{"formula": "amorphous In-Ga-O with In:Ga = 2:1", "case": "In atom (bonded to 6 O; 3.44 Å from the defect) at an O vacancy holding one H (charge +1; as H on metal; the missing O was bonded to 4 In; nearest metals In at 2.0 Å, In at 2.2 Å, In at 2.3 Å, In at 2.6 Å and In at 3.6 Å)", "xc": "HSE06 on r2SCAN geometries", "remark": "such values missed their lab check, which had only other elements; a learned potential made the glass", "C_Q(¹¹⁵In) [MHz]": -193}
{"formula": "amorphous In-Ga-Zn oxide (In:Ga:Zn = 10:1:1)", "case": "In atom (bonded to 5 O; 3.36 Å from the defect) at interstitial H (charge +1; as a hydroxyl; nearest metals Zn at 2.5 Å, In at 2.7 Å, In at 2.8 Å, In at 2.8 Å and In at 3.4 Å)", "xc": "r²SCAN", "remark": "such values missed their lab check, which had only other elements; a learned potential made the glass", "C_Q(¹¹⁵In) [MHz]": 241, "η (EFG)": 0.65}
{"formula": "amorphous In-Ga oxide (In:Ga = 1:1)", "case": "In atom (bonded to 5 O at 2.08 to 2.22 Å), defect-free, quenched sample 6", "xc": "r²SCAN", "remark": "such values missed their lab check, which had only other elements; a learned potential made the glass", "C_Q(¹¹⁵In) [MHz]": -114, "η (EFG)": 0.15}
{"formula": "amorphous In-Zn-O with In:Zn = 2:1", "case": "In atom (bonded to 5 O; 3.93 Å from the defect) at interstitial H (charge -1; as a hydroxyl; nearest metals Zn at 2.5 Å, Zn at 2.6 Å, Zn at 2.6 Å, In at 2.7 Å and In at 2.8 Å)", "xc": "LAK on r2SCAN geometries", "remark": "such values missed their lab check, which had only other elements; a learned potential made the glass; it may ionize in a larger cell; metals trap two of the electrons, and in HSE06 such forms are almost never as stable as charge +1", "C_Q(¹¹⁵In) [MHz]": -195}
{"formula": "amorphous InGaZnO_x (In/Ga/Zn molar ratio 1/2/1)", "case": "In atom (bonded to 6 O at 2.18 to 2.39 Å), pristine, quenched model 8", "xc": "HSE06 on r2SCAN geometries", "remark": "such values missed their lab check, which had only other elements; a learned potential made the glass; the sign means little, as η is near 1", "C_Q(¹¹⁵In) [MHz]": -147}
{"formula": "amorphous In-Ga-Zn oxide (In:Ga:Zn = 2:1:2)", "case": "In atom (bonded to 5 O; to 6 O without the defect; 2.61 Å from the defect) at an O vacancy (charge +2; the missing O was bonded to 2 In, 1 Ga and 1 Zn; nearest metals Ga at 1.6 Å, Zn at 2.1 Å, In at 2.6 Å, In at 2.8 Å and Zn at 3.4 Å)", "xc": "LAK on r2SCAN geometries", "remark": "such values missed their lab check, which had only other elements; a learned potential made the glass", "C_Q(¹¹⁵In) [MHz]": -217}
{"formula": "low-density amorphous InGaZnO₄ (5.53 g/cm³)", "case": "In atom (bonded to 4 O; to 6 O without the defect; 2.31 Å from the defect) at an O vacancy with one H 3.2 Å away (charge -1; as H on metal; the missing O was bonded to 3 In and 1 Ga; the metals nearest to the vacant site are Zn at 1.4 Å, In at 1.8 Å, In at 2.3 Å, Ga at 3.0 Å and Ga at 3.5 Å)", "xc": "r²SCAN", "remark": "such values missed their lab check, which had only other elements; a learned potential made the glass; metals trap two of the electrons, and in HSE06 such forms are almost never as stable as charge +1; includes a lasting rearrangement of the glass", "C_Q(¹¹⁵In) [MHz]": -175, "η (EFG)": 0.45}
{"formula": "amorphous In-Ga-O with In:Ga = 3:1", "case": "In atom (bonded to 7 O at 2.14 to 2.58 Å), pristine, quenched model 5", "xc": "r²SCAN", "remark": "such values missed their lab check, which had only other elements; a learned potential made the glass", "C_Q(¹¹⁵In) [MHz]": 63, "η (EFG)": 0.88}
{"formula": "amorphous In-Zn-O with In:Zn = 5:1", "case": "In atom (bonded to 5 O at 2.07 to 2.20 Å), pristine, quenched model 6", "xc": "HSE06 on r2SCAN geometries", "remark": "such values missed their lab check, which had only other elements; a learned potential made the glass", "C_Q(¹¹⁵In) [MHz]": -150}
{"formula": "In₂O₃ with an amorphous structure", "case": "In atom (bonded to 6 O at 2.10 to 2.33 Å), pristine, quenched model 5", "xc": "HSE06 on r2SCAN geometries", "remark": "such values missed their lab check, which had only other elements; a learned potential made the glass", "C_Q(¹¹⁵In) [MHz]": 207}
{"formula": "amorphous InGaZnO_x (In/Ga/Zn molar ratio 4/1/1)", "case": "In atom (bonded to 5 O; 3.30 Å from the defect) at interstitial H (charge -1; as a hydroxyl; nearest metals In at 2.6 Å, In at 2.7 Å, In at 2.8 Å, Zn at 3.2 Å and In at 3.2 Å)", "xc": "HSE06 on r2SCAN geometries", "remark": "such values missed their lab check, which had only other elements; a learned potential made the glass; it may ionize in a larger cell; metals trap two of the electrons, and in HSE06 such forms are almost never as stable as charge +1", "C_Q(¹¹⁵In) [MHz]": 344}
{"formula": "amorphous In-Ga-Zn oxide (In:Ga:Zn = 3:1:1)", "case": "In atom (bonded to 6 O; 3.47 Å from the defect) at an O vacancy with one H 2.9 Å away (charge -1; as H on metal; the missing O was bonded to 2 In, 1 Ga and 1 Zn; the metals nearest to the vacant site are In at 1.4 Å, Ga at 1.7 Å, In at 2.5 Å, Zn at 2.5 Å and In at 3.6 Å)", "xc": "HSE06 on r2SCAN geometries", "remark": "such values missed their lab check, which had only other elements; a learned potential made the glass; metals trap two of the electrons, and in HSE06 such forms are almost never as stable as charge +1", "C_Q(¹¹⁵In) [MHz]": -274}
{"formula": "amorphous InGaZnO_x (In/Ga/Zn molar ratio 3/2/1)", "case": "In atom (bonded to 7 O; to 6 O without the defect; 2.65 Å from the defect) at interstitial H (charge +1; as a hydroxyl; nearest metals In at 2.6 Å, In at 2.7 Å, In at 2.7 Å, Ga at 2.8 Å and In at 3.0 Å)", "xc": "LAK on r2SCAN geometries", "remark": "such values missed their lab check, which had only other elements; a learned potential made the glass; the sign means little, as η is near 1", "C_Q(¹¹⁵In) [MHz]": 276}
{"formula": "amorphous In-Zn-O with In:Zn = 1:1", "case": "In atom (bonded to 6 O; 3.60 Å from the defect) at an O vacancy holding two H (charge 0; as two H on metals; the missing O was bonded to 2 In and 2 Zn; nearest metals Zn at 2.0 Å, In at 2.1 Å, Zn at 2.5 Å, In at 2.7 Å and In at 3.4 Å)", "xc": "LAK on r2SCAN geometries", "remark": "such values missed their lab check, which had only other elements; a learned potential made the glass; the structure isn't a minimum in HSE06", "C_Q(¹¹⁵In) [MHz]": 204}